{"formula": "Zr5Si4", "sg": "P63/mcm", "xc": "r2SCAN", "formation energy from the elements [eV atom⁻¹]": -0.86, "observed": "Zr5Si4 (P41212): formation enthalpy -195.3 kcal/mol (298 K)"}
{"formula": "CoLa3", "sg": "Cmcm", "xc": "r2SCAN", "formation energy from the elements [eV atom⁻¹]": 0.03}
{"formula": "Hg2Ga2IBr", "sg": "Pmc21", "xc": "r2SCAN+rVV10", "formation energy from the elements [eV atom⁻¹]": -0.21}
{"formula": "V5Mo7", "sg": "C2/m", "xc": "r2SCAN", "formation energy from the elements [eV atom⁻¹]": -0.12}
{"formula": "Br6ClNb3Se", "sg": "P3m1", "xc": "r2SCAN+rVV10", "formation energy from the elements [eV atom⁻¹]": -1.21}
{"formula": "BNi2Pt", "sg": "Cmcm", "xc": "r2SCAN", "formation energy from the elements [eV atom⁻¹]": -0.24}
{"formula": "Cl2Se2", "sg": "P2_1/c", "xc": "r2SCAN+rVV10", "formation energy from the elements [eV atom⁻¹]": -0.29}
{"formula": "I2SeY2", "sg": "R-3m", "xc": "r2SCAN+rVV10", "formation energy from the elements [eV atom⁻¹]": -1.75}
{"formula": "IrIn2SnBr", "sg": "P4/mmm", "xc": "r2SCAN+rVV10", "formation energy from the elements [eV atom⁻¹]": -0.50}
{"formula": "Cu2MnO8P2", "sg": "P1", "xc": "r2SCAN+U", "formation energy from the elements [eV atom⁻¹]": -1.99}
{"formula": "MnInCr2O6", "sg": "P1", "xc": "r2SCAN+U", "formation energy from the elements [eV atom⁻¹]": -2.12}
{"formula": "Tl2Ca3O6", "sg": "Pbam", "xc": "r2SCAN", "formation energy from the elements [eV atom⁻¹]": -2.13}
{"formula": "Al10CaRu2", "sg": "Cmcm", "xc": "r2SCAN", "formation energy from the elements [eV atom⁻¹]": -0.49}
{"formula": "Hf2CrPt", "sg": "P4/mmm", "xc": "r2SCAN", "formation energy from the elements [eV atom⁻¹]": -0.51}
{"formula": "La2Rh4SnP3", "sg": "P-4m2", "xc": "r2SCAN", "formation energy from the elements [eV atom⁻¹]": -1.05}
{"formula": "AsCuKO4", "sg": "I-4", "xc": "r2SCAN+U", "formation energy from the elements [eV atom⁻¹]": -1.45}
{"formula": "La6Au2CO", "sg": "P21/c", "xc": "r2SCAN", "formation energy from the elements [eV atom⁻¹]": -1.06}
{"formula": "CaGe2Mn2", "sg": "I4/mmm", "xc": "r2SCAN", "formation energy from the elements [eV atom⁻¹]": -0.52}
{"formula": "CoRh4", "sg": "R-3m", "xc": "r2SCAN", "formation energy from the elements [eV atom⁻¹]": 0.03}
{"formula": "LaPtAuGa2", "sg": "P4/nmm", "xc": "r2SCAN", "formation energy from the elements [eV atom⁻¹]": -0.94}
{"formula": "CO5Pm2", "sg": "Cmcm", "xc": "r2SCAN", "formation energy from the elements [eV atom⁻¹]": -3.00}
{"formula": "In2MnO6Ti", "sg": "R3", "xc": "r2SCAN+U", "formation energy from the elements [eV atom⁻¹]": -2.33}
{"formula": "InTiZnZr", "sg": "P4mm", "xc": "r2SCAN", "formation energy from the elements [eV atom⁻¹]": -0.29}
{"formula": "Cl8MnPb2Sn", "sg": "P2/m", "xc": "r2SCAN+U+rVV10", "formation energy from the elements [eV atom⁻¹]": -1.32}
{"formula": "Ni5Pt7", "sg": "C2/m", "xc": "r2SCAN", "formation energy from the elements [eV atom⁻¹]": -0.08}
{"formula": "Bi2Br3Cl6Rb3", "sg": "P321", "xc": "r2SCAN+rVV10", "formation energy from the elements [eV atom⁻¹]": -1.58}
{"formula": "Cs3Np2PaSe6", "sg": "C2/m", "xc": "r2SCAN+rVV10", "formation energy from the elements [eV atom⁻¹]": -1.72}
{"formula": "Eu3O12Sb5", "sg": "I-43m", "xc": "r2SCAN", "formation energy from the elements [eV atom⁻¹]": -2.14}
{"formula": "CaHg2O6Te", "sg": "R-3", "xc": "r2SCAN", "formation energy from the elements [eV atom⁻¹]": -1.35}
{"formula": "half-Heusler GeIrNb", "sg": "F-43m", "xc": "r2SCAN", "formation energy from the elements [eV atom⁻¹]": -0.73}
{"formula": "DyAuGe", "sg": "P63mc", "xc": "r2SCAN", "formation energy from the elements [eV atom⁻¹]": -0.93}
{"formula": "Nb2PdTi6", "sg": "P-1", "xc": "r2SCAN", "formation energy from the elements [eV atom⁻¹]": -0.09}